Simulation summary

Cs2H6NaSc [Fm-3m] by r²SCAN => volume 18 Å³/atom
LuGe2TaO8 [I-4], neutral O vacancy (site 2 of 2), 24-atom cell, from the pure elements by SevenNet-0+D3(BJ) (machine-learned potential) => formation energy 3.9 eV